Computed values

strontium rhodium indium germanide (Sr₂Rh₄InGe₃) (space group P-4m2)
functional: r2SCAN
Vzz(Sr): 2.24 ×10²¹ V/m²
Sr quadrupolar asymmetry parameter ηQ: 0.09
absolute value of the nuclear quadrupole coupling constant of strontium: 16.5 MHz
highest zero-field quadrupole resonance frequency of the Sr nuclei: 2.75 MHz
Vzz(In): -4.29 ×10²¹ V/m²
In quadrupolar asymmetry parameter ηQ: 0.00

Mg7In4 (space group P-6m2)
functional: r2SCAN
Fermi-level density of states: 0.26 per eV per atom

MgHf2Zn2 (space group P4/mbm)
functional: r2SCAN
Bader volume averaged over Mg sites: 6.7 Å3
Bader volume averaged over Hf sites: 19.4 Å3
Bader volume averaged over Zn sites: 23.6 Å3

Ag₂Te₂Se (space group P-1)
functional: r²SCAN+rVV10
elastic constant C45: -7.0 GPa
elastic constant C46: 0.5 GPa
elastic constant C56: -3.2 GPa